First-principles data

Calculations on neutral v(K) in AuKRbSb (P2_1/m) (32-atom simulation cell) with DFT (r2SCAN) (remark: doubtful: the result may have an error that comes from the set-up or the analysis) yield a largest local magnetic moment (spin contribution) of 0.089 Bohr magnetons.